crystal & symmetry & system & measured & theory & remark & net magnetic moment μ [Bohr magnetons per atom] \\
\hline
Co3 Fe1 Pt1 & P2_1/m & at 12 gigapascals & - & DFT (PBEsol) & - & 1.53 \\
Fe1 Rh2 S4 & P-1 & uniaxial strain ∥ [001]: +1% & - & DFT (PBEsol) & - & 0.00 \\
B20 MnSi & P2_13 & at 15 gigapascals & MnSi (B20, P213) at ambient pressure: saturation moment per atom = 0.2 μB (spontaneous moment per Mn; helimagnetic in zero field) & WC & - & 0.39 \\
Ba2YFe3O8 & P4/mmm & -1.5% biaxial strain in the (100) plane & - & HSE06 hybrid DFT & - & 1.07 \\
LaGdNi4Ga2 & P-6m2 & at 12 GPa & - & TM & - & 0.89 \\
Cu2 Eu1 Ga2 & P4/nmm & - & - & HSE12 & - & 1.44 \\
Co2 Pt1 Rh5 & I4/mmm & - & - & DFT (PBEsol) & - & 0.73 \\
Mg1 Mn1 N1 Ni2 & P4/mmm & - & - & DFT (PBEsol) & - & 0.36 \\
Au3 Cr2 Cu1 & P4/mmm & with the lattice vectors of Cr2Co3Cu & - & DFT (PBEsol) & - & 0.00 \\
Ni1 Pt5 & P4/mmm & AFM, alternating (001) planes & - & DFT (PBEsol) & doubtful & 0.00 \\
Cr1 Zn1 & P4/nmm & ↑↓↑↓ spin order & - & DFT-LDA & - & 0.00 \\
Co1 Fe1 & Pnma & - & Co1 Fe1 (Pm-3m): saturation moment per atom = 2.5 μB (0 K) & LDA+SOC & - & 1.81 \\
Te6 Ti1 V1 Zr1 & Cm & - & - & rVV10 & - & 0.19 \\
Co1 Fe1 Pd1 & Pnma & - & - & DFT (PBEsol) & - & 1.58 \\
F6 Pb1 V1 & R-3m & - & - & r2SCAN meta-GGA & - & 0.12 \\
B1 Ba1 Ca1 O6 Ru1 & F-43m & - & - & r2SCAN+SOC & not the ground state & 0.30 \\
Mn2 Se6 Ti1 & P-3m1 & - & - & rMS-RPBEl & - & 0.67 \\
RbRuO2 & C2/c & at 1.5 GPa & - & DFT (PBEsol) & - & 0.25 \\
Al3 Mn1 Ni2 Y3 & P-62m & -2.25% (0001) biaxial strain & - & DFT-LDA & - & 0.30 \\
Er1 O8 Rb3 V2 & P-3m1 & - & - & HSE06 hybrid DFT & not the ground state & 0.21 \\
FePt2Ni & I4/mmm & - & - & r2SCAN meta-GGA & - & 1.23 \\
Ag2 Fe6 Pd1 Pt1 & P4mm & with the lattice vectors of Fe6PtPdNi2 & - & r2SCAN meta-GGA & - & 1.80 \\
Ag2 Cu4 Ni1 & R3m & - & - & r2SCAN meta-GGA & - & 0.06 \\
Mn3Pt2Pd5 & P4/mmm & - & - & DFT (PBEsol) & - & 1.33 \\